| crystal | space group | case | functional | remark | net spin moment [μB/atom] |
|---|---|---|---|---|---|
| MnPtCoAl | F-43m | - | HSE06 | - | 1.31 |
| Tl4Fe5Mn | P4/mmm | cell parameters taken from MnFe5Al4 | HSE06 | doubtful: a control may not isolate what it is meant to, or may not be quite as described | 1.61 |